DFT results

LAK on r2SCAN geometries gives a Ga atom (bonded to 4 O; 3.61 Å from the defect) at an O vacancy holding one H (charge +1; as H on metal; the missing O was bonded to 2 In, 1 Ga and 1 Zn; nearest metals In at 2.1 Å, Zn at 2.2 Å, Ga at 2.2 Å, In at 2.8 Å and Ga at 3.3 Å) in a-InGaZnO₄ (cooling rate 3 K/ps) (remark: such values missed their lab check; a learned potential made the glass; includes a lasting rearrangement of the glass) a nuclear quadrupole coupling constant C_Q of ⁷¹Ga of 21.4 MHz.
HSE06 on r2SCAN geometries predicts that a Ga atom (bonded to 4 O; 3.69 Å from the defect) at an O vacancy holding one H (charge +1; as H on metal; the missing O was bonded to 3 Ga; nearest metals Ga at 1.8 Å, Ga at 2.0 Å, Ga at 2.3 Å, Ga at 3.1 Å and Ga at 3.2 Å) in amorphous Ga2O3 (remark: such values missed their lab check; a learned potential made the glass) has a nuclear quadrupole coupling constant C_Q of ⁷¹Ga of -17.1 MHz.
HSE06 on r2SCAN geometries predicts that a Ga atom (bonded to 4 O; 3.49 Å from the defect) at interstitial H (charge -1; as a hydroxyl; nearest metals Zn at 2.3 Å, Ga at 2.4 Å, Ga at 2.4 Å, In at 2.8 Å and In at 3.2 Å) in amorphous 1:3:2 indium-gallium-zinc oxide (remark: such values missed their lab check; a learned potential made the glass; metals trap two of the electrons, and in HSE06 such forms are almost never as stable as charge +1; includes a lasting rearrangement of the glass) has a nuclear quadrupole coupling constant C_Q of ⁷¹Ga of -16.8 MHz.